Calculated properties

gas-phase Co(OAc)2⁺ production via e⁻ + Co(OAc)3 → Co(OAc)2⁺ + OAc + 2e⁻
functional: PBE0-D3(BJ)//ωB97X-D3(BJ)
remark: not checked against measurements
minimum energy thermochemically required for the reaction at 0 K: 10.44 eV

gas-phase dissociative electron attachment e⁻ + Cu(acac)(C2Me2) → Cu(acac)⁻ + MeC≡CMe, C2Me2: 2-butyne, acac: acetylacetonato
functional: r2SCAN-D4//ωB97X-D3(BJ)
remark: not checked against measurements
minimum energy thermochemically required for the reaction at 0 K: 1.52 eV

gas-phase DEA of Ni(CO)(PH3) to CO + Ni(PH3)⁻, the anion being a loosely bound complex of its pieces
functional: r2SCAN-D4//ωB97X-D3(BJ)
remark: not checked against measurements; the double hybrid and the other functionals disagree; another form is lower in this method
minimum energy thermochemically required for the reaction at 0 K: 2.47 eV

the gas-phase dissociative ionization e⁻ + BH(tBu)2 → B(tBu)2⁺ + H + 2 e⁻
functional: PBE0-D3(BJ)//ωB97X-D3(BJ)
remark: not checked against measurements
minimum energy thermochemically required for the reaction at 0 K: 9.70 eV

gas-phase ion-pair process e⁻ + Co(SiH3)(CO)3 → Co(CO)3⁺ + SiH3⁻ + e⁻
functional: CCSD(T)//ωB97X-D3(BJ)
remark: not checked against measurements; some of this molecule's thresholds have a large triples correction
minimum energy thermochemically required for the reaction at 0 K: 8.62 eV

the gas-phase dissociative ionization e⁻ + SeMe(tBu) → SeMe + tBu⁺ + 2 e⁻
functional: B2GP-PLYP-D3(BJ)//ωB97X-D3(BJ)
remark: not checked against measurements
minimum energy thermochemically required for the reaction at 0 K: 9.15 eV

gas-phase dissociative electron attachment e⁻ + FeCpEt(CO)2 → FeCpEt(CO)⁻ (rearranged) + CO
functional: r2SCAN-D4//ωB97X-D3(BJ)
remark: not checked against measurements; the double hybrid and the other functionals disagree
minimum energy thermochemically required for the reaction at 0 K: 0.60 eV

gas-phase ion-pair formation e⁻ + GeCl3(SMe) → GeCl3⁻ + SMe⁺ (rearranged) + e⁻
functional: ωB97M-V//ωB97X-D3(BJ)
remark: not checked against measurements
minimum energy thermochemically required for the reaction at 0 K: 7.01 eV

gas-phase AlCl⁺ production via e⁻ + AlCl(NiPr2) → AlCl⁺ + NiPr2 + 2e⁻
functional: CCSD(T)//ωB97X-D3(BJ)
remark: not checked against measurements
minimum energy thermochemically required for the reaction at 0 K: 11.11 eV

gas-phase dissociative electron attachment e⁻ + Hf(OMe)4(NMe3) → Hf(OMe)3(NMe3) + OCH3⁻
functional: PBE0-D3(BJ)//ωB97X-D3(BJ)
remark: not checked against measurements
minimum energy thermochemically required for the reaction at 0 K: 3.54 eV

the gas-phase dissociative electron attachment e⁻ + Cr(C6H6)(CO)2 → Cr(C6H6)(CO)⁻ + CO
functional: PBE0-D3(BJ)//ωB97X-D3(BJ)
remark: not checked against measurements; a ground state's spin is unsure
minimum energy thermochemically required for the reaction at 0 K: 1.36 eV

electron-induced charge-separating dissociation of the isolated Fe(CO)3(pyridine) complex into Fe(CO)3⁻ and pyridine⁺, with the electron scattered, py: pyridine
functional: PBE0-D3(BJ)//ωB97X-D3(BJ)
remark: not checked against measurements; a ground state's spin is unsure
minimum energy thermochemically required for the reaction at 0 K: 8.74 eV

gas-phase dissociative attachment of an electron to Co(OAc)3 (ionic fragment: rearranged Co(OAc)2⁻, neutral fragment: OAc)
functional: PBE0-D3(BJ)//ωB97X-D3(BJ)
remark: not checked against measurements
minimum energy thermochemically required for the reaction at 0 K: 0.90 eV

the gas-phase dissociative ionization e⁻ + MgPh2 → MgPh + Ph⁺ + 2 e⁻
functional: ωB97M-V//ωB97X-D3(BJ)
remark: not checked against measurements
minimum energy thermochemically required for the reaction at 0 K: 11.23 eV

Se(NiPr2)⁻ formation by electron attachment to gas-phase SeCl(NiPr2) with loss of a neutral chlorine atom
functional: PBE0-D3(BJ)//ωB97X-D3(BJ)
remark: not checked against measurements
minimum energy thermochemically required for the reaction at 0 K: 1.33 eV

gas-phase dissociative ionization e⁻ + Sn(iPr)(NMe2)3 → Sn(iPr)(NMe2)2 + NMe2⁺ (rearranged) + 2 e⁻
functional: r2SCAN-D4//ωB97X-D3(BJ)
remark: not checked against measurements
minimum energy thermochemically required for the reaction at 0 K: 8.05 eV